We ran r²SCAN on orthorhombic Sr2Si(102) surface (space group No. 62) and found that its surface energy is 0.7 J/m².
We ran r2SCAN+U on GaMoO3(310) surface (space group No. 15) and found that its surface energy is 1.3 J/m².